Simulation summary

With MACE-MPA-0 (machine-learned potential), we obtain for K2ScSbTe3S [Pm, #6] (+1.2% uniaxial deformation along [001]) an E_strained − E_unstrained of 0.584 meV atom⁻¹ and a stress along the uniaxial loading direction (positive for tension) of 0.478 GPa.

With MACE-MPA-0 (machine-learned potential), we obtain for InGaNAs [P3m1, #156] a ΔEf of -0.03 eV atom⁻¹.

Calculations on MgZn3O4 [Pm] with HSE yield a ΔEf of -1.84 eV atom⁻¹.

With GGA-PBEsol, we obtain for ordered MgS0.25Te0.75 [R3m, #160] an atomic volume of 30.4 Å3/atom.

With HISS+SOC, we obtain for Cs2SrF4 [I4/mmm, #139] (ε_biax = -0.5% in the (001) plane) a theoretical direct gap Eg,dir of 8.708 eV, an E_strained − E_unstrained of 0.267 meV atom⁻¹ and a mean in-plane stress (negative in compression) of -0.360 GPa.

With GGA-PBEsol, we obtain for Nb2Ni3Co [R-3m, #166] (remark: without LO-TO splitting) a highest-frequency Γ mode without LO–TO splitting of 397 cm-1.

With r2SCAN+D4, we obtain for K3Ag3P2 [R-3m] an atomic volume of 26.0 Å3/atom.

Calculations on MnNiPtAl [F-43m] with GGA-PBEsol (remark: without LO-TO splitting) yield a highest-frequency Γ mode without LO–TO splitting of 294 cm-1.